Computed values

Crystal  Space group  System  lab value  Functional  Calculated direct gap Eg,dir [eV]
hexagonal C4Ge3Si  P-6m2  -2% [11-20] uniaxial strain  -  evGW@r2SCAN  2.323
calcium ferrite-type CaAl2O4  Pnma  at 4 GPa  -  LC-ωPBE  12.65
Rb2SiH5F  I4mm  -  -  LDA  3.102
hexagonal xenon  P63/mmc  at a pressure of 4 GPa  Xe (fcc, Fm-3m) at ambient pressure: band gap = 9.3 eV  r2SCAN+rVV10  7.234